formula, symmetry, system, theory, ħω_min of the three He normal modes (frozen host) [meV], second-lowest of the three local vibrational mode energies of He (host atoms fixed) [meV], energy of the highest of the three local vibrational modes of He in a frozen host lattice [meV]
HfN, Fm-3m, "He trapped at a vacancy of Hf, He next to 6 N", r²SCAN, 62, 62, 62